{"compound": "missing oxygen atom near the interface of o-Hf0.5Zr0.5O2(100) on a-Al2O3", "system": "0.7 Å into the amorphous Al2O3 from interface 1", "method": "TASK", "remark": "one site in one model; a lower structure may be missing; the same calculation in HSE06 missed its lab check", "trap energy above the o-Hf0.5Zr0.5O2 valence band maximum, +2/+1 transition [eV]": 3.94}